Simulation summary

r²SCAN predicts that Si: silicon with 1 As added and 3 Si removed, in charge state −1, structure 8591b3 has a ΔE vs. initial structure of -1.14 eV.
PBEsol predicts that GaN: GaN with 3 N removed, in charge state +2, structure eaae89 has a ΔE vs. initial structure of -0.28 eV.